DFT results

[r2SCAN+rVV10] metal–ferroelectric–metal stack (P4mm KNbO3 (001) film, RuAl (001) electrodes with Ru termination, short-circuited), 17 cation planes thick, ending in NbO2, CsCl-type RuAl strained to fit the film, abrupt single-domain model (remark: this method missed its lab check; the electrode is strained by up to 5.8%; sensitive to the k-mesh; carriers spilled into the film in r2SCAN+rVV10, so barriers and fields reflect a pinned band edge, not the interface; includes any change in the interface's bonding): change in electron barrier height on polarisation reversal (pointing away from the electrode minus towards it) = 0.89 eV, change in electron Schottky barrier height on polarization reversal, scaled to a thick film (P away from minus toward the electrode) = 1.29 eV, effective screening length λ = 0.151 angstrom